DFT results

short-circuited capacitor of tetragonal P4mm PbTiO₃(001) with Rh-terminated RhAl(001) electrodes, 17 cation planes thick, ending in TiO2, CsCl-type RhAl strained to fit the film, abrupt single-domain model, at the interface that the polarization points toward by r2SCAN+rVV10 (remark: not checked against measurements; the electrode is strained by up to 7.8%) → areal number density of film O to electrode Rh contacts 13.3 per nm², min. contact length (film O to electrode Rh) 2.16 Å, average O(film)–Rh(electrode) bond length 2.16 Å, areal number density of film Ti to electrode Rh contacts 26.6 per nm², min. contact length (film Ti to electrode Rh) 2.72 Å, average Ti(film)–Rh(electrode) bond length 2.72 Å
a shorted capacitor of polar (Pca21) ZrO2 (001) between Rh(111) electrodes, 8 cation planes thick, fcc Rh strained to fit the film, abrupt single-domain model, polarization counted from cubic fluorite, at the interface that the polarization points toward by r2SCAN+rVV10 (remark: not checked against measurements) → areal number density of film O to electrode Rh contacts 7.5 per nm², min. contact length (film O to electrode Rh) 2.13 Å, average O(film)–Rh(electrode) bond length 2.18 Å, areal number density of film Zr to electrode Rh contacts 32.5 per nm², min. contact length (film Zr to electrode Rh) 2.63 Å, average Zr(film)–Rh(electrode) bond length 3.16 Å